First-principles data

LiVSi₂O₆ pyroxene(001), 4.9 Å film / HSE06 / ionisation energy 6.98 eV